Calculated properties

When Ca₂ReRh₃ [R3̄m] is calculated with PET-OMat-S (machine-learned potential), the E_f is -0.28 eV atom⁻¹. When MgSn2O3 [P3m1] is calculated with GW (G0W0@HSE06), the theoretical direct gap E_g,dir is 2.825 eV. We ran MACE-MPA-0 (machine-learned potential) on V4MnIr5 [P4/mmm] and found that its B_0 is 230 GPa. We ran GGA-PBEsol on PdV₇Ge₄ [P3̄m1] and found that its theoretical electronic band gap is 0.00 eV. When NbNi₃ [Pmmn] is calculated with r²SCAN, the D(E) averaged from about 0.2 eV below to about 0.2 eV above E_F is 0.622 states/eV per atom. When KBrCl6 [C2/m] is calculated with LAK (remark: doubtful: it includes the strain energy of another functional's geometry), the E_f is -0.71 eV atom⁻¹. We ran SevenNet-l3i5+D3(BJ) (machine-learned potential) on Sb₈S₉ [R3̄m] (-2.4% uniaxial strain parallel to [11̄00]) and found that its E_strain is 1.696 meV/atom and its uniaxial stress (+ tensile, − compressive) is -0.897 GPa. When Au₃PS₄ [P4̄3m] is calculated with GGA-PBEsol, the B_0 is 83 GPa.